PBEsol on HSE06 geometries run on all-amorphous HfO2-on-Al2O3 stack, O vacancy (charge +2; 4.2 Å into the amorphous Al2O3 from the interface; nearest its centre are Al at 1.9 Å, O at 2.0 Å and O at 2.1 Å) in a stack (remark: atoms' shifts narrowly missed their lab check; one small model of the interface; includes a wider rearrangement of the stack) finished: initial-state Al 2p binding-energy shift caused by the defect (one atom 1.9 Å from the defect's centre) = 0.68 eV, initial-state O 1s binding-energy shift caused by the defect (one atom 2.0 Å from the defect's centre) = 1.40 eV, initial-state O 1s binding-energy shift caused by the defect (one atom 2.1 Å from the defect's centre) = 0.40 eV, initial-state Al 2p binding-energy shift caused by the defect (one atom 2.2 Å from the defect's centre) = 0.81 eV, initial-state O 1s binding-energy shift caused by the defect (one atom 2.4 Å from the defect's centre) = 0.47 eV, initial-state O 1s binding-energy shift caused by the defect (one atom 2.5 Å from the defect's centre) = 0.54 eV
r2SCAN on HSE06 geometries run on zinc-blende boron nitride, substitutional silicon impurity at the boron site neighboring a substitutional carbon impurity at the boron site (Si_B–C_B), charge +1, spin 1/2, about Cs symmetry, nucleus: B with 4 N at 1.54 to 1.57 Å, 2.32 Å from the atom with the most spin (remark: this charge is never the stable one; in a test radical the isotropic part was over 25% off the all-electron value) finished: isotropic ¹¹B hyperfine coupling a = 19.4 MHz, axial ¹¹B hyperfine coupling b (A∥ = a + 2b) = 1.37 MHz